Computed values

crystal & space group & case & theory & remark & result \\
\hline
NiPtZr2 & P4/mmm & - & EAM (force field) & doubtful: it relaxed to a cell whose proportions differ from the given one's by over 8%; without LO-TO splitting & top optical phonon 210 cm⁻¹ \\
Y2La4O9 & C2/m & -2.25% biaxial strain in (100), no Poisson relaxation & MACE-MPA-0+D3(BJ) (machine-learned potential) & - & energy relative to the unstrained cell 15.04 meV/atom; mean in-plane stress, positive in tension -7.487 GPa \\
Zn2SeTe & P-4m2 & uniaxial strain ∥ [110]: +1% & PET-MAD-S 1.6+D3(BJ) (machine-learned potential) & - & volume 25.2 Å³ per atom \\
Zr3Mo2WN6 & P3m1 & - & DFT-PBEsol & - & energy of formation -0.97 eV per atom \\
FeLiH4 & Cmmm & - & DFT (LDA) & - & volume 6.8 Å³ per atom \\
AgNaO & F-43m & - & DFT-PBE & - & density 5.269 g/cm³; mean distance to the nearest neighbour 2.468 Å; lattice constant a 5.699 Å; mean distance from the Ag site to its 4 nearest neighbours 2.468 Å \\
SnSi3CGe3 & Cm & - & DFT-r2SCAN & - & lattice constant a 7.673 Å; lattice constant b 7.606 Å; lattice constant c 6.502 Å; density 4.632 g/cm³; mean distance to the nearest neighbour 2.145 Å; β of the conventional cell 125.1 ° \\
TiCoNiSi6 & P3m1 & +2% uniaxial strain along [1-100] & DFT-PBEsol & - & lattice constant a 3.707 Å; lattice constant c 10.71 Å; density 4.418 g/cm³; mean distance to the nearest neighbour 2.315 Å; shortest distance from Ti to its first shell of neighbours 2.587 Å; longest distance from Ti to its first shell of neighbours 2.829 Å \\
In2GaAlO6 & Cm & -1.2% uniaxial strain along [100] & DFT-PBE & - & energy relative to the unstrained cell 0.580 meV/atom; uniaxial stress, positive in tension -1.143 GPa \\
Mo3NbS4Se4 & Pm & - & PBE+D3(BJ) & doubtful & density of states within about 0.4 eV of the Fermi level 0.257 states/eV per atom \\
SnCaRb2IBr5 & Pmmm & - & DFT-PBEsol & - & energy of formation -1.62 eV per atom \\
MgCd3ZnTe5 & Cm & - & SevenNet-l3i5 (machine-learned potential) & - & lowest optical phonon at the zone centre (negative if imaginary) 30.12 cm⁻¹ \\
Ti2CuAl & Cmmm & +1.2% uniaxial strain along [100] & PET-OMat-S (machine-learned potential) & - & volume 15.3 Å³ per atom \\
Bi2Mo3Zr3 & R32 & - & DFT-PBE & - & lattice constant a 7.661 Å; lattice constant c 9.408 Å; density 10.20 g/cm³; mean distance to the nearest neighbour 2.786 Å; shortest distance from Bi to its first shell of neighbours 3.010 Å; longest distance from Bi to its first shell of neighbours 3.051 Å \\
B3AlP4 & P-4m2 & - & HSE06@PBE & - & computed band gap 1.16 eV \\
delafossite AlCuO2 & R-3m & under biaxial strain of +1.6% in the (0001) plane & WC & - & energy relative to the unstrained cell 5.298 meV/atom; mean in-plane stress, positive in tension 5.255 GPa \\